Simulation summary

With r2SCAN ΔSCF on r2SCAN+rVV10 geometries, we obtain for a surface Zr atom (bonded to 6 O, and to N of the adsorbate; 1.8 Å below the adsorbate-free surface's top heavy atom; one of 2 alike) beside reacted benzotriazole (split into C6H4N3 (on Zr) and H (on O)) on hydroxylated monoclinic ZrO2(-111) surface (4.5 bridging OH/nm²) (adsorbate coverage of 0.75 per nm²) (remark: its lab check passed, but had no case like this; other products may be lower; less sure for a transition metal in a compound) an E_B(Zr 3d5/2) − E_B(substrate Zr 3d5/2) of 0.01 eV, an initial-state Zr 3d5/2 chemical shift referenced to the substrate signal of 0.00 eV and a core-hole screening contribution to the Zr 3d5/2 BE shift relative to the substrate signal of 0.01 eV.